Within TASK, interstitial H near the interface of amorphous Al2O3 on ZnO(11-20) (2.7 Å from interface 1 in a-Al₂O₃, bonded to 1 O for q = +1 and to 2 Al for q = -1) (remark: one site in one model; shallow levels aren't counted) is found to have a charge state stable throughout the band gap of ZnO of 1 e.